Calculated properties

V_O near the interface of orthorhombic HfO2 with its (100) face on amorphous SiO2, 0.7 Å into the orthorhombic HfO2 from interface 1 / TASK (remark: one site in one model; a lower state of another sort isn't counted; the same calculation in HSE06 missed its lab check) / (+2/+1) charge transition level above the VBM of orthorhombic HfO2: 3.93 eV